According to PW91, Mn3Ir (space group P63/mmc) has a density of states within about 0.2 eV of the Fermi level of 1.105 states/eV per atom.